{"formula": "CSi₇", "sg": "R3", "xc": "DFT-PBEsol", "density of states within about 0.2 eV of the Fermi energy [states/eV per atom]": 0.163}
{"formula": "SnMnTl₂Se₄", "sg": "I4̄2m", "case": "lattice parameters set to Tl₂MnSnTe₄ values", "xc": "DFT-HSE06", "highest spin magnetic moment among all atomic sites [Bohr magnetons]": 4.524}
{"formula": "gallium sesquioxide", "sg": "Ia3̄", "xc": "DFT-PBEsol", "remark": "without LO-TO splitting", "highest Γ-point phonon frequency [1/cm]": 695, "measured": "Ga2O3 (β, C2/m): highest zone-centre phonon = 766.7 cm⁻¹ (298 K, Ag(10), highest Raman-active mode)"}
{"formula": "Ir₂Ru₄WTa", "sg": "C2/m", "xc": "DFT-PBEsol", "formation energy per atom [eV atom⁻¹]": -0.28}
{"formula": "PbLiCl₃", "sg": "Pm", "xc": "DFT-r2SCAN", "me* [m₀]": 0.74}
{"formula": "ZnAgCu₂", "sg": "P4/mmm", "xc": "DFT-HSE06", "remark": "doubtful: it relaxed to a cell whose proportions differ from the given one's by over 8%", "formation energy per atom [eV atom⁻¹]": -0.02}
{"formula": "PtNb₂", "sg": "I4/mcm", "case": "(001) biaxial strain, ε = -1.6%", "xc": "MS-PBEl", "theoretical E_gap [eV]": 0.00, "measured": "unstrained PtNb2 (P42/mnm): band gap = 0 eV (a metal, no gap)"}
{"formula": "PbSrSSe", "sg": "R3m", "xc": "PET-OMAD-S (machine-learned potential)", "formation energy per atom [eV atom⁻¹]": -1.32}